Simulation summary

At the r2SCAN+rVV10 level, an inhibitor layer of acetone (bound by acetone → C3H5O* + ½ H2) on clean Ru(0001) (slab cell with a surface area of 1.57 nm²) (remark: this method missed its lab check on layers' densities and losses) shows a mean reaction energy of the molecules added between 0 and 0.6 per nm² of -1.31 eV, a mean reaction energy of the molecules added between 0.6 and 1.3 per nm² of -1.32 eV, a mean reaction energy of the molecules added between 1.3 and 1.9 per nm² of -1.15 eV, a mean reaction energy of the molecules added between 1.9 and 2.5 per nm² of -1.17 eV, a mean reaction energy of the molecules added between 2.5 and 3.8 per nm² of -1.08 eV and a mean reaction energy of the molecules added between 3.8 and 4.4 per nm² of -0.79 eV.
At the RPBE//r2SCAN+rVV10 level, an inhibitor layer of butyltrihydroxysilane (bound by Si(nBu)(OH)3 → SiC4H11O3* + ½ H2) on clean Mo(110) (slab cell with a surface area of 1.54 nm²) (remark: r2SCAN+rVV10 missed its lab check on layers' densities and losses) shows a mean reaction energy of the molecules added between 3.9 and 4.6 per nm² of 0.01 eV.
According to r2SCAN+rVV10 on rev-vdW-DF2 geometries, an ordered monolayer of the thiol C8H18S (R-SH → RS* + H*, R = octyl, H* on a surface anion) on bare m-HfO$_2$(001) surface (remark: not checked against measurements; a small difference, which magnifies errors; at one density or more, includes a rearrangement of the surface) has a differential reaction energy per molecule from 2.53 to 3.79 molecules/nm² (negative = favorable) of -2.3 eV.
According to r2SCAN+rVV10, an inhibitor layer of acetic acid (bound by AcOH → C2H3O2* + ½ H2) on clean Cu(111) (slab cell with a surface area of 1.48 nm²) (remark: this method missed its lab check on layers' densities and losses) has a mean reaction energy of the molecules added between 4.7 and 5.4 per nm² of -0.87 eV, a mean reaction energy of the molecules added between 5.4 and 6.1 per nm² of -1.02 eV, a mean reaction energy of the molecules added between 6.1 and 6.7 per nm² of -0.71 eV and a mean reaction energy of the molecules added between 6.7 and 7.4 per nm² of 0.28 eV.